1. ZrNb4VN6 (R3): r²SCAN+SOC average volume per atom 10.5 Å³/atom
2. ordered Al0.5In0.5Sc (Pmmm): WC density of electronic states g(E) within roughly 0.2 eV on either side of the Fermi level 0.878 states/eV per atom, Fermi-surface average of vF 2.657 10⁵ m/s
3. AgF2H (P63/mmc), +1.5% shear strain between [1-100] and [0001]: MACE-MPA-0 (machine-learned potential) strain-induced change in total energy -0.010 meV/atom, shear component of the stress tensor -0.015 GPa
4. Pd2CuIn (P4/mmm): HSE06 minimum optical phonon frequency ω_min at the Γ point (imaginary modes negative) 111.8 cm-1
5. Ta2V (P4/nmm): r2SCAN density of electronic states g(E) within roughly 0.2 eV on either side of the Fermi level 1.395 states/eV per atom
6. CuSnBi (F-43m): PET-OMAD-S (machine-learned potential) (remark: without LO-TO splitting) highest optical phonon frequency at Γ 108 cm-1
7. CsKS (R-3m): r2SCAN total (electronic + ionic) dielectric constant 6.4
8. Mo3Cr5 (P4/mmm): AM05 (remark: doubtful) density of electronic states g(E) within roughly 0.2 eV on either side of the Fermi level 0.671 states/eV per atom
9. ordered Sr0.5Ca0.5ScAsO (Pm): PBEsol (remark: doubtful: it relaxed to a cell whose proportions differ from the given one's by over 8%) density of electronic states g(E) within roughly 0.2 eV on either side of the Fermi level 0.030 states/eV per atom
10. AgMgInSe3 (Cm): r2SCAN electron band mass 0.13 mₑ
11. ordered CuHgGaTe0.5S2.5 (P1): PET-OMAD-S (machine-learned potential) average volume per atom 21.7 Å³/atom
12. CsSrAs (P4/nmm): r2SCAN mh* (harmonic average over directions) 1.027 mₑ